DFT results

At the DFT (r2SCAN) level, La on Hf's site next to interstitial F in monoclinic HfO2 in P21/c (charge -2) (remark: such values missed their lab check) shows an initial-state O 1s core-level binding energy shift relative to the pristine crystal for an atom 4.0 Å from the defect center of -0.55 eV. At the HSE06-D3(BJ)//r²SCAN+rVV10 level, the etch step (*O)2SiF2 + HF(g) + NH3(g) → (*O)SiF3 + *OH + NH3(g) (HF breaking the Si-O back bond, with NH3 as the proton's relay; once the site has reacted with 1 HF) on α-cristobalite SiO₂(101) with a surface fluorine density of 4.9 nm⁻² (in-plane cell area of 1.63 nm²) (remark: r2SCAN+rVV10 missed its lab check on barriers; a barrierless path may exist; a higher saddle may lie on the way; the saddle covers only a later part of the step; the saddle covers only part of the step) shows a reverse activation energy relative to the adsorbed products of 0.18 eV.